compound & measured & method & remark & result \\
\hline
benitoite-type BaSi4O9 & - & r2SCAN meta-GGA & - & crystallographic density Dx 3.80 g/cc; ΔE vs. competing phases 10 meV atom⁻¹; cohesive energy of the solid 6.38 eV/atom \\
Ag(111) [Fm-3m]/Nb3Si(100) [P42/n] stack, lattice match 4 & - & r²SCAN+rVV10 & - & interfacial work of separation 2.46 J/m2; shortest nearest-neighbour distance across the interface 2.53 Å; work function of Ag minus that of Nb3Si 0.873 eV \\
Pb dissolved in Cu at 400 K & - & r2SCAN meta-GGA & - & free energy of grain boundary segregation -0.914 eV; strongest segregation energy -1.33 eV; solute relaxation volume 14.3 Å³ \\
Pnma IrGe(001) on P-4m2 AlGaAs2(001) [zincblende (100)] & - & r²SCAN+rVV10 with HSE06 band edges & this method failed a lab check: a barrier's change between two metals on one substrate & n-type Schottky barrier 1.05 eV; p-type Schottky barrier 0.701 eV \\
AlGaAs2(100) [P-4m2] [zincblende (110)]/SiB3(110) [Imma] interface & - & r²SCAN+rVV10 with HSE06 band edges & - & ΔEv (AlGaAs2 relative to SiB3) 0.485 eV; ΔEc (AlGaAs2 relative to SiB3) 0.0460 eV \\
I41/amd Sn(110) on R-3m Ge4As2Te7(0001) & - & r²SCAN+rVV10 & - & shortest nearest-neighbour distance across the interface 3.04 Å; potential step due to the interface dipole 0.0961 eV \\
2D heterostructure WSTe/BiTeCl & - & r²SCAN+rVV10 & unreliable, as it has next to no gap & interface binding energy 13.8 meV Å⁻²; d_interlayer 3.56 Å; interface dipole barrier -0.757 eV \\
In(101)/rutile-structured TiO2(101) & - & r²SCAN+rVV10 & - & vertical distance across the interface 2.26 Å \\
Pt(100) [Fm-3m]/Ac(100) [Fm-3m] stack & - & r²SCAN+rVV10 & - & interfacial work of separation 4.48 J/m2; shortest nearest-neighbour distance across the interface 2.97 Å; work function of Pt minus that of Ac 3.12 eV \\
In(101) [I4/mmm]/MnBi(10-10) [P63/mmc] stack & - & r²SCAN+rVV10 & - & interfacial work of separation 0.968 J/m2; shortest nearest-neighbour distance across the interface 2.87 Å; work function of In minus that of MnBi -0.438 eV \\
TiAl(110) [P4/mmm]/RuB2(110) [Pmmn] stack & - & r²SCAN+rVV10 & - & interfacial work of separation 3.75 J/m2; shortest nearest-neighbour distance across the interface 2.19 Å; work function of TiAl minus that of RuB2 -1.26 eV \\
Ta(110) [Im-3m] contact on Ge(100) [Fd-3m], lattice match 3 & Ta on Ge: Schottky barrier for electrons = 0.552 eV (n-type, sputtered, no nitrogen) & r²SCAN+rVV10 with HSE06 band edges & this method failed a lab check: a barrier's change between two metals on one substrate & n-type Schottky barrier 0.579 eV; p-type Schottky barrier 0.0923 eV \\
Mo(110) [Im-3m] contact on ScTaO4(110) [P2/c], lattice match 3 & - & r²SCAN+rVV10 with HSE06 band edges & this method failed a lab check: a barrier's change between two metals on one substrate & n-type Schottky barrier 1.55 eV; p-type Schottky barrier 4.24 eV \\
FeZr on amorphous HfO2 & - & r2SCAN meta-GGA & a learned potential made the glass; this method failed a lab check: effective work function on HfO₂ & effective workfunction Φ_eff 3.56 eV \\
Pt2Si(101) [I4/mmm] contact on La2Si2O7(001) [P21/c] & - & r²SCAN+rVV10 with HSE06 band edges & this method failed a lab check: a barrier's change between two metals on one substrate & n-type Schottky barrier 3.37 eV; p-type Schottky barrier 3.58 eV \\
I-42m Zr3GeO8(101) on I-42m NiSi3P4(101), fit 3 & - & r²SCAN+rVV10 with HSE06 band edges & - & ΔEv (Zr3GeO8 relative to NiSi3P4) -3.56 eV; ΔEc (Zr3GeO8 relative to NiSi3P4) 1.24 eV \\